Compound	Symmetry	Case	Theory	Result
ZnBeO$_{2}$	No. 122	(110) slab, film thickness 4.6 Å	GGA-PBE	surface energy 1.05 J/m²
NiCoFe$_{2}$	No. 47	-	LDA	density of states within about 0.2 eV of the Fermi level 1.631 states/eV per atom; mean Fermi velocity 2.023 10⁵ m/s; spin polarisation near the Fermi level 35.77 %; largest spin moment on one atom 1.697 μB